Q: What does a learned potential, quasi-harmonic to first order, on a structure that the potential relaxed and DFT didn't give for PrMgPdZn₃ intermetallic (R3m)?
A: The average linear thermal expansion coefficient at 300 K (machine-learning potential) is 18.0 ×10⁻⁶ K⁻¹, the MLIP-predicted mode-averaged Gruneisen parameter at T = 300 K is 1.97, the MLIP-predicted isochoric thermal pressure coefficient at 300 K is 4.33 MPa/K, the lattice thermal expansion coefficient (1/a)(da/dT) at 300 K with an ML potential is 17.8 ×10⁻⁶ K⁻¹, the αb (300 K, MLIP) is 17.8 ×10⁻⁶ K⁻¹ and the linear thermal expansion coefficient αc at 300 K calculated with a machine learning interatomic potential is 18.3 ×10⁻⁶ K⁻¹.

Task: estimate the r2SCAN+rVV10 result for Mg2Zn2Ta2O9 (P3c1).
Answer: cell volume per atom 10.8 Å^3/atom